DFT results

FeB-type YNi, (010) surface, 8.1 Å film; DFT (PBEsol); surface energy: 1.5 J/m²
TaWMo in #156, (11-20) surface, 11.3 Å film; PET-OMat-S (machine-learned potential); surface energy: 2.8 J/m²
Cu2InAl3 in #42, (110) surface, 6.5 Å film; PET-OMat-S (machine-learned potential); surface energy: 0.9 J/m²
RhNiAs in P4/nmm, (100) surface, 5.3 Å film; DFT (LDA) (remark: doubtful: it includes the strain energy of another functional's geometry); surface energy: 2.1 J/m²
NaCl-type NaBr, (001) surface, 6.0 Å film; PET-OMat-S (machine-learned potential); surface energy: 0.1 J/m² [measured: surface energy 0.178 J/m² ((001) face, extrapolated to 0 K, cleavage or contact angle)]
RuNiSi2 in Pmn21, (010) surface, 5.5 Å film; SevenNet-0 (machine-learned potential); surface energy: 1.9 J/m²
YSc2N3 in P-3m1, (10-10) surface, 11.3 Å film; PET-MAD-S 1.6 (machine-learned potential); surface energy: 3.1 J/m²
HfZrCN in #160, (11-20) surface, 8.1 Å film; PET-OMAD-S (machine-learned potential); surface energy: 3.3 J/m²